Computed values

* tetragonal Fe₂ZnCu₆Si₃S₁₂ (I4̄): DFT (r2SCAN) Λ_50 at room temperature (phonon BTE, r2SCAN) 157.0 nm, fractional four-phonon contribution to the inverse lifetime of heat-carrying phonons at room temperature from Boltzmann transport theory at the r2SCAN level 11.4 %